Simulation summary

Q: What does PET-OMAD-S (machine-learned potential) give for cubic CuHf3N4 (No. 221)?
A: The Hill-averaged shear modulus GH is 158.0 GPa, the Hill Young's modulus EH is 385.8 GPa, the C11 is 509.2 GPa, the C12 is 90.92 GPa, the C44 is 130.8 GPa and the Poisson's ratio from the Hill-averaged bulk and shear moduli is 0.221.

Task: estimate the HSE06 hybrid DFT result for monoclinic Ga3Al2Sb5 (No. 5).
Answer: formation energy -0.26 eV/atom

Task: estimate the r2SCAN meta-GGA result for rhombohedral SnSi7 (No. 146) (+4.5% (0001) biaxial strain).
Answer: unit cell dimension a 10.13 angstrom, c-axis length 5.651 angstrom, ρ_calc 3.125 g/cc, average nearest-neighbor distance 2.413 angstrom, distance from silicon to the closest atom in its first coordination shell 2.348 angstrom and d_max from Si to its first coordination shell 2.690 angstrom

Task: estimate the vdW-DF result for orthorhombic BaCdAu2Zn (No. 22).
Answer: density of states N(E) averaged over approximately EF ± 0.4 eV 0.441 states/eV per atom